Formula & Space group & Case & observed & Method & Remark & Result \\
\hline
monoclinic ordered W$_{0.375}$Mo$_{0.625}$N & No. 6 & neutral Mo vacancy defect (site 4 of 5), 32-atom simulation cell, with respect to the elemental phases & - & LDA & - & formation energy 1.00 eV \\
trigonal In$_2$AgNiPd(11$\bar{2}$0) slab & No. 156 & 6.5 Å thick & - & PBEsol & - & mean distance to the nearest neighbour 2.612 Å; distance between the film's outermost nuclei 4.560 Å; shortest distance between two atoms 2.483 Å \\
rhombohedral ordered In$_{0.5}$Al$_{1.5}$O$_3$ & No. 146 & - & - & r2SCAN & - & hole mass (harmonic mean over directions) 2.126 m_e \\
strontiofluorite (strontium fluoride) & - & (111) facet, 10.1 Å thick & surface energy = 0.43 J/m² (single crystal, (111) face, cleavage) & PBE & - & surface energy 0.34 J/m2 \\
LiAu2 & P-3m1 & under +1.2% of biaxial strain in the (0001) plane ({111} on the underlying cubic axes) & - & PBE+D3(BJ) & doubtful & density of states within about 0.4 eV of the Fermi level 0.227 states/eV per atom \\
trigonal InYN$_2$ & No. 156 & - & - & PBE & - & mean electron effective mass 0.14 m_e \\
monoclinic ordered Ga$_{0.8}$Al$_{0.2}$P$_{0.6}$Sb$_{0.4}$ & No. 8 & - & - & HSE06@PBE & - & calculated band gap 1.09 eV \\
trigonal GaInNAs & No. 156 & - & - & revPBE & - & density of states within about 0.2 eV of the Fermi level 0.111 states/eV per atom \\
rhombohedral MnMgO$_3$ & No. 148 & neutral Mg vacancy defect, 40-atom host supercell & - & r2SCAN & - & mean outward shift of the defect site's first shell of neighbours 0.094 Å; largest shift of a host atom 0.161 Å \\
tetragonal ordered PbSi$_{1.5}$Ge$_{2.5}$ & No. 119 & - & - & MACE-MPA-0 (machine-learned potential) & - & formation energy 0.18 eV/atom \\
AlAs & I-4m2 & neutral Al vacancy, under -1% of biaxial strain in the (001) plane, 32-atom cell, Al-rich & - & LDA & doubtful: it includes the strain energy of another functional's geometry & formation energy 4.32 eV \\
orthorhombic Al$_2$CuTi(100) slab & No. 31 & 4.1 Å thick & - & LDA & - & work function 4.48 eV \\
orthorhombic NbTiSi$_2$(010) slab & No. 71 & 4.5 Å thick & - & PBE & - & work function 3.65 eV \\
FeCoPd2 & Pmmm & Cu substituting for Fe, 1 in 8 & - & PBE & - & substitution energy 0.09 eV \\
monoclinic WNbS$_2$Te$_2$ & No. 8 & - & - & r2SCAN+D3(BJ) & - & volume 21.9 Å³/atom \\
rhombohedral lithium indium sulfide (LiInS$_2$) & No. 160 & - & LiInS2 (orthorhombic, Pna21): band gap = 3.57 eV & HSE06@PBE & - & calculated band gap 2.63 eV \\